compound & space group & system & functional & closest separation of the Al atom pair [Å] \\
\hline
Ga$_{12}$Al$_{2}$Li$_{21}$ & R$\bar{3}$ & far pair & DFT (PBEsol) & 5.510 \\
Sn6Al2Si13Ge21 & P1 & far pair & DFT (r2SCAN) & 7.229 \\